| Crystal | Symmetry | Theory | Elastic shear modulus [GPa] | Young's modulus (Y) [GPa] | measured |
|---|---|---|---|---|---|
| Sb4Ta5 | I4/m, tetragonal | r2SCAN meta-GGA | 59 | 150 | - |
| PbNb2O6 (lead niobate) | C2/m, monoclinic | r2SCAN meta-GGA | 45 | 116 | PbNb2O6 (phase not stated): Young's modulus 35 GPa (ceramic, 298 K) |
| CuGaNi3 | Pnma, orthorhombic | r2SCAN meta-GGA | 76 | 203 | - |
| Se4TaTi | P2/m, monoclinic | r2SCAN+D4 | 26 | 64 | - |
| Al15Mg8O32Ru | R-3m, rhombohedral | r2SCAN meta-GGA | 103 | 264 | - |
| SbSnTi | Fddd, orthorhombic | r2SCAN meta-GGA | 54 | 134 | - |
| LiNi2Cu3 | R-3m | r2SCAN meta-GGA | 60 | 159 | - |
| Al5Cu2La | Immm, orthorhombic | r2SCAN meta-GGA | 67 | 163 | - |
| HfMnSb2 | P-3m1, trigonal | r2SCAN meta-GGA | 42 | 105 | - |
| Ge3O9Sb2 | P63/m, hexagonal | r2SCAN+rVV10 | 30 | 74 | - |
| Hf2Si (dihafnium silicide) | I4/mcm, tetragonal | DFT (PBEsol) | 105 | 255 | - |
| GeSb2Se4 | R3m | r2SCAN+D4 | 21 | 53 | - |